First-principles data

RhSiTe(100) surface (P2₁/c, no. 14), sites: 1 by the study of adsorption in the RPA (on RPBE's orbitals and r2SCAN+rVV10's structures) => CO adsorption energy (RPA) -0.96 eV
cerium holmium protactinium oxide (Ce₂Ho₃Pa₃O₁₆) (P4̄m2, no. 115) by HSE06 => average volume per atom 12.8 A^3/atom
CsNb₆P₃S₆ (P6̄2m, no. 189) by r2SCAN+rVV10, with faces that a learned potential relaxed and DFT didn't => formation energy of a 5 nm nanoparticle from MLIP-relaxed slabs (no DFT relaxation) -1.141 eV/atom
tantalum antimonide (Ta₃Sb) (P4/nmm, no. 129) by r²SCAN => ΔH_f -0.07 eV/atom